According to optB88-vdW//r2SCAN+rVV10, the reaction 2 PC8H18O3* → PC8H18O2* + PC8H17O3* + HO* at a full inhibitor layer of octylphosphonic acid (bound by OctPO3H2 → PC8H18O3* + ½ H2; 5.4 per nm²) on clean Cu(111) (1.48 nm² periodic slab model) (remark: r2SCAN+rVV10 missed its lab check on layers' densities and losses; a lower path may exist; other bonds change too) has an activation energy barrier of 2.68 eV.

According to r2SCAN+rVV10, the reaction C2F3O2* + H2 → CF3COOH + H* at a full inhibitor layer of CF3COOH (bound by CF3COOH → C2O2F3* + ½ H2; 6.3 per nm²) on clean Ru(0001) (1.57 nm² periodic slab model) (remark: this method missed its lab check on layers' densities and losses) has an energy barrier with respect to the adsorbed state of 0.93 eV, a TS energy relative to separated reactants of 0.31 eV, a reaction energy to the adsorbed products, relative to the separated reactants of -0.28 eV, an energy of the separated products relative to the separated reactants of 0.51 eV and a ΔE_des (gaseous product) of 0.80 eV.

At the ωB97M-V//r2SCAN+rVV10 level, the reaction C9H22NO3Si* → C9H20O3Si + NH2* at a full inhibitor layer of (3-aminopropyl)triethoxysilane (bound by APTES → SiC9H22NO3* + H*; 1.7 per nm²) on amorphous Si3N4 with 4.3 NH2 and 4.3 NH per nm² (1.16 nm² cell) (remark: r2SCAN+rVV10 missed its lab check on layers' densities and losses; its edge-sharing tetrahedra may be unusually reactive; one patch of a glass that a learned potential made; the slab has a lower form) shows an activation energy barrier of 3.03 eV, a ΔE_rxn (adsorbed products) of 0.55 eV, a ΔE_r (gaseous product desorbed) of 1.88 eV and a ΔE_des (gaseous product) of 1.32 eV.

At the rev-vdW-DF2//r2SCAN+rVV10 level, the reaction Ru(EtCp)* + H2 → RuH* + EtCpH on amorphous MoO3 with 4.1 OH per nm² (a model of molybdenum's native oxide), carrying the product of O-H* + Ru(EtCp)(NC4H4) → O-Ru(EtCp)* + pyrrole (1.46 nm² periodic slab model) (remark: not checked against measurements; from a constrained structure, not a true saddle; one patch of a glass that a learned potential made; the precursor's own reaction is doubtful) shows an energy barrier with respect to the adsorbed state of 0.50 eV and a TS energy relative to separated reactants of 0.40 eV.

According to optB88-vdW//r2SCAN+rVV10, the reaction Ru(acac)2(CO)2 → Ru(acac)(CO)2* + acac* (opening one of the surface's Si-Si bonds; Ru(acac)2(CO)2 = bis(acetylacetonato)dicarbonylruthenium) on H/Si(100)-(2×1) at one H per dimer atom (2.36 nm² periodic slab model) (remark: r2SCAN+rVV10 missed its lab check on barriers; a higher saddle may lie on the way; a lower path may exist; the saddle may be that of another motion) has an energy barrier with respect to the adsorbed state of 1.57 eV, a TS energy relative to separated reactants of 0.80 eV and a max ΔE‡ from a minimum on the path of 1.58 eV.

At the rev-vdW-DF2//r2SCAN+rVV10 level, the reaction C5H13O3Si* + H* → C5H14O3Si at a full inhibitor layer of trimethoxy(propyl)silane (bound by Si(nPr)(OMe)3 + H* → SiC5H13O2* + CH4O; 2.0 per nm²) on amorphous WO₃ with an OH density of 4.1 nm⁻², as a model of native W oxide (1.46 nm² periodic slab model) (remark: r2SCAN+rVV10 missed its lab check on layers' densities and losses; one patch of a glass that a learned potential made; the reference surface relaxed to a lower form) shows an activation energy barrier of 1.82 eV and a ΔE_rxn (adsorbed products) of 0.60 eV.

At the optB88-vdW//r2SCAN+rVV10 level, the reaction ZrCp(NMe2)3 → Zr(C5H5)(NMe2)2* + NMe2* (ZrCp(NMe2)3 = (cyclopentadienyl)tris(dimethylamido)zirconium) on bare (100) face of TiN (1.16 nm² periodic slab model) (remark: r2SCAN+rVV10 missed its lab check on barriers; a higher saddle may lie on the way; a structure isn't fully relaxed; crowded by its periodic images) shows an energy barrier with respect to the adsorbed state of 0.82 eV and a TS energy relative to separated reactants of -1.43 eV.

According to rev-vdW-DF2//r2SCAN+rVV10, the reaction RuCp2 → C10H9Ru* + H* (by C-H scission, on the surface's metal atoms; RuCp2 = bis(cyclopentadienyl)ruthenium) on W(110), with half a layer of O in threefold hollows (2×1) (1.13 nm² cell) (remark: r2SCAN+rVV10 missed its lab check on barriers) has an energy barrier with respect to the adsorbed state of 0.67 eV and a TS energy relative to separated reactants of 0.05 eV.